boron arsenide (P4_2/mnm), carriers: holes | full matrix elements in PBEsol, on HSE06's bands | mobility of holes computed using the full matrix elements 4300 cm2/V·s
2H-SnS2 (P-3m1), carriers: holes | full matrix elements in PBEsol, on HSE06's bands | mobility of holes computed using the full matrix elements 11 cm2/V·s
thallous oxide (P-3m1), carriers: holes | full matrix elements in PBEsol, on HSE06's bands | mobility of holes computed using the full matrix elements 84 cm2/V·s
gamma-silver(I) iodide, carriers: holes | full matrix elements in PBEsol, on HSE06's bands | mobility of holes computed using the full matrix elements 43 cm2/V·s
CaAl2Si2-type BaMg2As2 (P-3m1), carriers: holes | full matrix elements in PBEsol, on HSE06's bands | mobility of holes computed using the full matrix elements 71 cm2/V·s
chalcopyrite In0.5Ga0.5P, carriers: holes | full matrix elements in PBEsol, on HSE06's bands | mobility of holes computed using the full matrix elements 230 cm2/V·s
Bi2OSe2 (P4/nmm), carriers: holes | full matrix elements in PBEsol, on HSE06's bands | mobility of holes computed using the full matrix elements 140 cm2/V·s
ordered BeTe0.75S0.25 (I-42m), carriers: holes | full matrix elements in PBEsol, on HSE06's bands | mobility of holes computed using the full matrix elements 290 cm2/V·s
TmMgAgAs2 (P3m1), carriers: holes | full matrix elements in PBEsol, on HSE06's bands | mobility of holes computed using the full matrix elements 210 cm2/V·s
Cd2AsI (I-42d), carriers: holes | full matrix elements in PBEsol, on HSE06's bands | mobility of holes computed using the full matrix elements 39 cm2/V·s
SiAs4S4 (I-4), carriers: holes | full matrix elements in PBEsol, on HSE06's bands | mobility of holes computed using the full matrix elements 49 cm2/V·s
molybdenum diselenide (P6_3/mmc), carriers: holes | full matrix elements in PBEsol, on HSE06's bands | mobility of holes computed using the full matrix elements 300 cm2/V·s